Calculated properties

## non-crystalline Ga-Zn oxide of metal composition Ga:Zn = 1:2, Ga atom (bonded to 4 O; 3.94 Å from the defect) at interstitial H (charge +1; as a hydroxyl; nearest metals Ga at 2.4 Å, Zn at 2.5 Å, Zn at 2.5 Å, Zn at 2.7 Å and Zn at 2.7 Å)
HSE06 on r²SCAN geometries results
remark: such values missed their lab check; a learned potential made the glass; includes a lasting rearrangement of the glass
⁷¹Ga NMR quadrupolar coupling parameter C_Q: 17.5 MHz

## HCHO* → HCO* + H* on Ir(111) precovered with 7.8 CO/nm², surface cell area 1.03 nm²
RPBE//rev-vdW-DF2 results
remark: the layer rearranges into a higher form than its reference, and a lower one may exist; the saddle is mainly another motion than the bond's breaking; the clean surface's value is doubtful
coverage-induced shift of the transition-state energy from its clean-surface value, both relative to the gas phase: 0.78 eV

## non-crystalline In-Zn oxide of metal composition In:Zn = 1:2, O atom (bonded to 1 In and 3 Zn; 2.96 Å from the defect) at an O vacancy with one H 2.6 Å away (charge -1; as H on metal; the missing O was bonded to 2 In and 1 Zn; the metals nearest to the vacant site are Zn at 1.7 Å, In at 1.7 Å, In at 1.9 Å, In at 3.2 Å and Zn at 3.7 Å)
DFT (r2SCAN) results
remark: not checked against measurements; a learned potential made the glass; metals trap two of the electrons, and in HSE06 such forms are almost never as stable as charge +1; without the cell's charged background, about 0.2 eV higher per unit of positive charge; with the core hole its sign may differ
initial-state O 1s core-level binding energy shift relative to the O average in the defect-free film: -0.47 eV
change in the atom's initial-state O 1s binding energy on introducing the defect: 0.04 eV

## isolated Co adatom on Cu(100) whose top layer contains Cr at a fraction of 1/4
RPBE results
remark: not checked against measurements; the search for paths was incomplete; the added element's arrangement is assumed
Ed (hopping, easiest direction): 0.597 eV
E_exch, barrier for swapping with a top-layer atom: 0.706 eV

## gas-phase dissociative ionization e⁻ + SiMe2(SMe) → SiMe2 + SMe⁺ (rearranged) + 2 e⁻
r²SCAN-D4//ωB97X-D3(BJ) results
remark: not checked against measurements
reaction threshold energy from thermochemistry at 0 K: 10.92 eV

## one Pd atom filling a single Mo vacancy 0.6 Å beneath the Si-terminated (110) facet of Mo3Si
RPBE on rescaled rev-vdW-DF2 geometries results
remark: the same calculation in rev-vdW-DF2 missed its lab check on pure metals
ΔE_sub (Pd from Pd(s), Mo to Mo(s)): -0.14 eV
segregation energy E_seg with respect to the same type of site at a depth of 4.1 Å (negative if this site is favoured): -1.41 eV

## Si3N4/Al0.25Ga0.75N stack with interfaces on the polar Al0.25Ga0.75N faces, Si atom (bonded to 3 N at 1.73 to 2.10 Å and 1 Ga at 2.53 Å; 2.5 Å from the defect's centre; 1.7 Å into the amorphous Si3N4 from the interface at the metal face (0001) of Al0.25Ga0.75N) at a Ga dangling bond (backed by three N) (charge -1; 0.5 Å into the Al0.25Ga0.75N from the interface at the metal face (0001) of Al0.25Ga0.75N) in a stack
PBEsol ΔSCF on HSE06 geometries results
remark: atoms' shifts narrowly missed their lab check; one small model of the interface; the defect has rebonded away from its first site; the frozen core made Si's shifts 12% too large in test molecules
Si 2p core-level shift with respect to the mean binding energy in the interior of a-Si3N4 without the defect: -0.85 eV
initial-state term of the Si 2p XPS chemical shift, measured from the mean peak position within the amorphous Si3N4 layer of the model without the defect: -0.26 eV
screening contribution to the Si 2p binding-energy shift with respect to the average inside the a-Si3N4 without the defect: -0.59 eV

## fluorine incorporated in place of oxygen in an amorphous oxide of In, Ga and Zn in the atomic ratio 5:1:6, oxygen position formerly bound to gallium (1.84 Å) and indium (2.06, 2.16 Å), electron chemical potential at the CBM, atomic references ½F2 and ½O2
hybrid DFT (HSE06) results
remark: a learned potential made the glass; not checked against measurements; one site in one model; includes a lasting rearrangement of the glass
E_form, charge state +1: -1.13 eV

## tetragonal Ru2Al3 in I4/mmm
DFT (r2SCAN) results
mean Bader charge on ruthenium: -2.96 e
mean Bader charge on aluminum: 1.97 e

## 3C-silicon carbide, B_C-B_C, 3C polytype, charge -1, spin 1/2, about C2v symmetry, nucleus: Si with 3 C at 1.89 to 1.91 Å and 1 B at 1.96 Å, 1.96 Å from the atom with the most spin, mean of 2 alike
r²SCAN on HSE06 geometries results
local spin population from Voronoi analysis: 0.061 electrons

## ordered Hf0.5Zr0.5O2 in Pc, F_O-Y_Hf, polar orthorhombic phase, Hf and Zr in alternate (001) planes, charge +1, spin 1/2, on the O site with 2 Hf and 1 Zr at a mean 2.11 Å, about C1 symmetry, nucleus: Zr with 7 O at 2.09 to 2.26 Å, 2.12 Å from the atom with the most spin
r²SCAN on HSE06 geometries results
remark: a lower, rearranged state exists; the isotropic part is numerically unsure by about 3 MHz; the isotropic part lacks core polarization; in a test radical the isotropic part was over 25% off the all-electron value
isotropic component of the ⁹¹Zr hyperfine tensor: 9.84 MHz

## cubic NiSi2 (nickel disilicide) in Fm-3m, fluorite structure, (111)[11-2] shear, other stress components relaxed
RPBE results
remark: not checked against measurements
γ_eng at τ_peak: 24.5 %